Computed values

We ran LAK on r2SCAN+rVV10 geometries on 2H-MoSe2 (P63/mmc) substitutionally doped with tantalum to 5.0×10²⁰ cm⁻³ (3.12% of the molybdenum sites) (bulk layered material, ordered neutral dopants, lattice constants fixed at pristine r2SCAN+rVV10 values, SOC neglected) (remark: not checked against measurements) and found that its free-hole-to-acceptor ratio p/N_A is 1.